First-principles data

Within r²SCAN, a (0 1 0) slab of Tb2CuGe4O12 (P-1) (O-terminated, with Ge, O and O beneath) (remark: 4f levels left out) is found to have a tensile surface stress τ averaged over in-plane directions of 1.6 N/m.

A (1 0 0) slab of AgPdF6 (P-1) (F-terminated, with 2 F beneath) was studied in r²SCAN, where its tensile surface stress τ averaged over in-plane directions equals 0.5 N/m.

Within r²SCAN, a (1 0 0) slab of MgIr2O6 (P4_2/mnm) (terminated by 3 O, with MgIr2 beneath) is found to have a tensile surface stress τ averaged over in-plane directions of 1.3 N/m.

A (0 0 1) slab of ordered Ta0.5Nb2.5Sb (P-4m2) (terminated by a half layer of Nb, with Nb2Sb beneath) was studied in r²SCAN, where its tensile surface stress τ averaged over in-plane directions equals 2.6 N/m.

Within r²SCAN+rVV10, a (1 1 0) slab of TlSnPS4 (Pna2_1) (Tl-terminated, with S beneath) is found to have a tensile surface stress τ averaged over in-plane directions of 0.1 N/m.

Within r²SCAN, a (1 0 0) slab of LaRh2ZnSi (P4/nmm) (LaRh2ZnSi-terminated, with LaRh2ZnSi beneath) is found to have a tensile surface stress τ averaged over in-plane directions of 1.4 N/m.

Within r²SCAN, a (0 0 1) slab of Ti2FeSi2 (C2/m) (Ti-terminated, with Si beneath) is found to have a tensile surface stress τ averaged over in-plane directions of 1.2 N/m.

Within r²SCAN, a (0001) slab of Sc4SeS2 (R-3m) (terminated by a half layer of Se, with Sc beneath) is found to have a tensile surface stress τ averaged over in-plane directions of 1.6 N/m.